First-principles data

Ca1 Ge1 Mg1 in F-43m / DFT (PBE) / unit cell dimension a 6.793 Å / D_calc 2.903 g/cm³ / mean distance to the closest neighbouring atom 2.941 Å / mean bond length at the Mg site for 4-fold coordination 2.941 Å
Hf1 N3 Zr2 in Immm / r2SCAN meta-GGA / unit cell dimension a 3.224 Å / length of lattice vector b 4.558 Å / c 9.698 Å